Task: estimate the vdW-DF-cx result for hcp Ho [P6_3/mmc] (remark: 4f moments left out).
Answer: spin moment of Ho 0.00 μB
As measured, Ho (P63/mmc) has an ordered moment of 10 μB (hcp, for Ho, approximate).